Task: estimate the optB88-vdW result for C₆H₈F₄Hg₂N₂ (space group P1̄) (remark: doubtful).
Answer: hole conductivity effective mass (directional harmonic mean) 1.855 m_e

Q: What does MACE-MPA-0 (machine-learned potential) give for Zr₂MnIr₂NiAl₂ (space group P4̄m2)?
A: The heat of formation is -0.7 eV/atom.

Q: What does LDA give for MoCoPt₂ (space group P4/mmm) (remark: doubtful: it includes the strain energy of another functional's geometry)?
A: The heat of formation is -0.1 eV/atom.

Task: estimate the PET-OMat-S (machine-learned potential) result for YZrN₂ (space group P4/mmm) (remark: without LO-TO splitting).
Answer: maximum zone-center phonon frequency (no LO-TO splitting) 508 cm-1